Computed values

We ran HISS on substitutional zinc (Zn_Hf) near the interface in an amorphous HfO₂-on-In₃GaZn₂O₈ stack, both layers amorphous (z = 0.1 Å into a-In₃GaZn₂O₈ (z = 0 at interface 1), bonding neighbors: 6 O) (remark: one site in one model; involves a charge at which the stack's own anions bond to each other; the same calculation in HSE06 missed its lab check) and found that its (0/-2) charge transition level above the a-In₃GaZn₂O₈ VBM is 1.91 eV. We ran DFT-r2SCAN on oxygen interstitial near the heterointerface of an amorphous Al₂O₃ film on amorphous In₃GaZn₂O₈ (1.5 Å inside a-Al₂O₃ from interface 2, coordinated by 2 O (q = +2) or by 2 Al and 1 Ga (q = -2)) (remark: one site in one model; the glass itself may hold the carrier; its depth differs with its charge; the same calculation in HSE06 missed its lab check) and found that its (+1/0) charge transition level above the a-In₃GaZn₂O₈ VBM is 0.05 eV.